r2SCAN-L predicts that Al7As2Sb5 (R3m) has a formation energy of -0.3 eV/atom. DFT (PBEsol) gives ordered AlP0.8As0.2 (Imm2) a directionally averaged hole effective mass (harmonic mean) of 0.437 m_e, a Voigt–Reuss–Hill shear modulus of 44.45 GPa, a Young's modulus (Voigt–Reuss–Hill average) of 113.3 GPa, a Hill-averaged Poisson ratio of 0.275 and a calculated Vickers hardness (empirical relation) of 6.711 GPa. r2SCAN meta-GGA gives intermetallic PtPb2 (Fm-3m) a theoretical density of 13.13 g/cm3, a mean NN distance of 2.925 Å, a lattice parameter a of 6.756 Å and an avg. NN distance at the Pb site (4 neighbors) of 2.925 Å. r2SCAN meta-GGA gives intermetallic TaNb3Pt (Cm) a DOS within ~0.4 eV of E_F of 0.826 states/eV per atom, a highest Γ-point phonon frequency of the simulation cell of 233.5 cm^-1 and an alloy formation enthalpy from the C2/m parent compounds Nb4Pt and Ta4Pt of -5.705 meV atom⁻¹.